Compound & Symmetry & System & Method & Remark & Result \\
\hline
Ag$_{5}$Al$_{3}$ & #107 & - & HISS & - & DOS near E$_{F}$ (about ±0.4 eV) 0.197 states/eV per atom \\
ScGeO & #129 & - & LDA & - & DOS near E$_{F}$ (about ±0.4 eV) 0.202 states/eV per atom \\
Sn5Ge2Si5 & P3m1 & - & r²SCAN-L & - & DOS near E$_{F}$ (about ±0.4 eV) 0.087 states/eV per atom \\
Ba$_{4}$AsSe$_{2}$ & #63 & substitutional Al impurity at the As site, 16.7% Al & vdW-DF-cx & - & DOS near E$_{F}$ (about ±0.4 eV) 0.527 states/eV per atom \\
NbGeAs & #129 & neutral Nb antisite on the Ge site, 24-atom cell & HSE12s & - & DOS near E$_{F}$ (about ±0.4 eV) 0.261 states/eV per atom \\
FeCo$_{7}$Ni$_{4}$ & #8 & substitutional Mn impurity at the Ni site (next to 3 Co, 2 Fe and 7 Ni), 1 in 12 & PBEsol & - & DOS near E$_{F}$ (about ±0.4 eV) 1.151 states/eV per atom; degree of spin polarisation around E$_{F}$ -47.99 %; net spin magnetic moment per cell 51.46 μB; largest local magnetic moment (spin contribution) 2.779 μB \\
Sr$_{2}$FeNiO$_{6}$ & #225 & neutral Fe antisite on the Ni site, 40-atom cell & OFR2 & doubtful & DOS near E$_{F}$ (about ±0.4 eV) 0.361 states/eV per atom; degree of spin polarisation around E$_{F}$ -19.80 %; net spin magnetic moment per cell 20.19 μB \\
WGe$_{2}$ & #139 & substitutional Hf impurity at the W site, 1 in 9 & HSE06 & - & DOS near E$_{F}$ (about ±0.4 eV) 0.210 states/eV per atom \\